Calculations on orthorhombic BaCuScTe3 (Cmcm, orthorhombic) with MACE-MPA-0 (machine-learned potential) yield a bulk modulus of 38 GPa.

Calculations on tetragonal Ba3Fe2O5Te (P4/mmm, tetragonal) with r2SCAN+rVV10 (remark: not the ground state) yield a density of states within about 0.4 eV of the Fermi level of 0.318 states/eV per atom, a spin polarisation near the Fermi level of -55.94 % and a largest spin moment on one atom of 3.853 μB.

Calculations on niobium incorporated on the titanium sublattice (NbTi) in monoclinic Si2Ti (C2/c, monoclinic) (1/10 substitution) with MS-PBEl yield a density of states within about 0.4 eV of the Fermi level of 0.292 states/eV per atom.

Calculations on the trigonal CTa2(10-10) surface (P-31m, trigonal) (7.8-Å-thick slab) with HSE yield a work function of 3.38 eV.

With rVV10, we obtain for tetragonal Ca2Co4Ge3P (P4mm, tetragonal) (remark: doubtful: it includes the strain energy of another functional's geometry) a formation energy of -0.51 eV/atom.

Calculations on iron incorporated on the manganese sublattice (Fe_Mn) in cubic Mn4MoV (F-43m, cubic) (1/16 substitution) with r²SCAN yield a substitution energy of 0.21 eV.

With DFT-LDA, we obtain for a neutral vacant vanadium site (Va_V) in cubic Cr2VW (Fm-3m, cubic) (32-atom simulation cell) a density of states within about 0.4 eV of the Fermi level of 0.850 states/eV per atom.

With GGA-PBEsol, we obtain for nitrogen incorporated on the oxygen sublattice (NO) (next to 1 Ir) in tetragonal IrLa2O5 (I-4, tetragonal) (1/20 substitution) a density of states within about 0.4 eV of the Fermi level of 0.418 states/eV per atom, a spin polarisation near the Fermi level of 0.22 %, a net spin moment of the cell of 1.116 μB and a largest spin moment on one atom of 0.591 μB.

Calculations on the tetragonal GaRh3(100) surface (I4/mmm, tetragonal) (5.7-Å-thick slab) with r²SCAN yield a mean distance to the nearest neighbour of 2.620 Å, a distance between the film's outermost nuclei of 3.952 Å and a shortest distance between two atoms of 2.604 Å.

Calculations on the trigonal RhY2Zn6(11-20) surface (P-3m1, trigonal) (11.1-Å-thick slab) with HSE12s yield a work function of 4.01 eV.

With vdW-DF-cx, we obtain for the (001) surface of Ag4Cu3 (C2/m) (7.5 Å film) a work function of 4.10 eV.

Calculations on iridium incorporated on the rhodium sublattice (IrRh) in cubic Co2Rh (Fd-3m, cubic) (1/8 substitution) with DFT-LDA yield a density of states within about 0.4 eV of the Fermi level of 1.413 states/eV per atom, a net spin moment of the cell of 35.67 μB and a largest spin moment on one atom of 1.791 μB.

Calculations on the orthorhombic BNi2Pd(010) surface (Cmcm, orthorhombic) (8.3-Å-thick slab) with DFT-LDA (remark: doubtful: it includes the strain energy of another functional's geometry) yield a surface energy of 2.24 J/m2.

Calculations on the orthorhombic TeTi5(100) surface (Cmmm, orthorhombic) (4.0-Å-thick slab) with PBEsol+DMFT yield a largest lasting moment of a d shell in the paramagnet of 0.448 μB, a largest instantaneous moment of a d shell of 1.768 μB and a mass enhancement of the quasiparticles of 1.316.

Calculations on the monoclinic AsPtSb(110) surface (P21/c, monoclinic) (8.8-Å-thick slab) with r2SCAN+SOC (remark: doubtful: it includes the strain energy of another functional's geometry) yield a surface energy of 1.26 J/m2.

With HSE, we obtain for tin incorporated on the platinum sublattice (SnPt) in L12 MnPt3 (Pm-3m, cubic) (1/24 substitution) a density of states within about 0.4 eV of the Fermi level of 0.450 states/eV per atom, a spin polarisation near the Fermi level of 5.29 %, a net spin moment of the cell of 39.6 μB and a largest spin moment on one atom of 4.367 μB.